Calculated properties

Task: estimate the r2SCAN+rVV10 result for K2La3Ge3 (P63/mcm).
Answer: volume 31 Å³ per atom

Q: What does r2SCAN give for molybdenum diarsenide (C2/m)?
A: The shear modulus is 95 GPa and the Young's modulus is 236 GPa.

Q: What does r2SCAN give for Pd12RuFe3 (P4/mmm)?
A: The shear modulus is 73 GPa and the Young's modulus is 194 GPa.

Task: estimate the r2SCAN result for Ta3Ti13N16 (Pm-3m).
Answer: bulk modulus 303 GPa

Task: estimate the r2SCAN result for Cu3Ni2Zr (Imm2).
Answer: density 8.65 g/cm³, energy above competing phases 10 meV/atom, cohesive energy 4.68 eV/atom and states at Fermi level 0.69 per eV per atom

Task: estimate the HSE06 result for Mg5Rb5CsBr2Cl14 (I4mm).
Answer: calculated band gap 5.0 eV

Task: estimate the r2SCAN+rVV10 result for Ta3S4 (P3m1).
Answer: net magnetic moment 0.0 μB per atom

Q: What does r2SCAN give for Al22Mo5 (Fdd2)?
A: The density is 4.35 g/cm³, the energy above competing phases is 7 meV/atom, the cohesive energy is 4.25 eV/atom and the states at Fermi level is 0.14 per eV per atom.

Task: estimate the r2SCAN result for BeLi2SiC2 (I-42d).
Answer: shear modulus 117 GPa and Young's modulus 279 GPa

Task: estimate the HSE06 result for Al2MgSiN4 (Pc).
Answer: calculated least direct gap 5.49 eV

Q: What does r2SCAN give for Zr9C6As4 (P-3m1)?
A: The lowest plasma frequency of any direction is 1.44 eV, the highest plasma frequency of any direction is 3.98 eV, the plasma frequency along a is 3.98 eV, the plasma frequency along b is 3.98 eV, the plasma frequency along c is 1.44 eV and the root-mean-square Fermi velocity is 4.22 10⁵ m/s.

Task: estimate the an independent-particle absorption spectrum (r2SCAN, shifted to HSE06's gap) result for AlCuCa2O3S (P4/nmm) (gap: HSE06, wavelength: 589, thickness: 500).
Answer: calculated height of the onset of absorption above the band gap 0.03 eV, refractive index at 589 nm 2.21 and birefringence at 589 nm 0.040